{"compound": "α-cristobalite SiO2(101) with 4.9 single silanols per nm²", "system": "C atom (bonded to 3 H and C; one of 10 alike) of intact adsorbed bis(N,N'-diisopropylacetamidinato)magnesium, coverage 0.61 per nm²", "method": "r²SCAN ΔSCF on r²SCAN+rVV10 geometries", "remark": "not checked against measurements; at best metastable, as a reacted form is lower", "core-level C 1s binding-energy shift (relative to C bonded to 3 H and C in gaseous Mg(iPr-amd)2, a mean over 10 such atoms) [eV]": -0.04, "initial-state part of the C 1s shift (relative to C bonded to 3 H and C in gaseous Mg(iPr-amd)2, a mean over 10 such atoms) [eV]": 0.49, "final-state (screening) part of the C 1s shift (relative to C bonded to 3 H and C in gaseous Mg(iPr-amd)2, a mean over 10 such atoms) [eV]": -0.53}